rev-vdW-DF2 gives Bi7F11O5 (space group C2, monoclinic) an E_f of -2.15 eV per atom.
HSE gives BiNbO4 (space group Pnna) an E_f of -2.14 eV per atom.
GGA-PBE gives AsNaS2 (space group P2_1/c, monoclinic) an E_f of -0.61 eV per atom.
LAK gives perovskite barium stannate an E_f of -2.42 eV per atom.